Simulation summary

* cubic Cd4Te3S in P-43m: DFT (PBEsol) ω_max(Γ) of the simulation cell 239.5 cm-1, enthalpy of mixing ΔH_mix from the F-43m end members CdS and CdTe 25.75 meV per atom
* rhombohedral PbCdTe2 (lead cadmium telluride) in R-3m: hybrid DFT (HSE06) computed bandgap 0.28 eV
* trigonal In2TeSe in P3m1, sheet, 1 layer: r²SCAN+D3(BJ) (remark: doubtful) electron affinity (EA) 4.33 eV
* Ta2O5 in Cmmm, (010) surface, 19.7 Å film: AM05 ionisation energy 5.31 eV